Simulation summary

YLu3Cu4C4 [I-42m, tetragonal] by optPBE-vdW (remark: doubtful: it includes the strain energy of another functional's geometry) -> ΔE_mix vs. P42/mmc YCuC and P42/mmc LuCuC 0.791 meV per atom
Y3LuCu4C4 [I-42m] by vdW-DF (remark: doubtful: it includes the strain energy of another functional's geometry) -> ΔE_mix vs. P42/mmc YCuC and P42/mmc LuCuC 0.342 meV per atom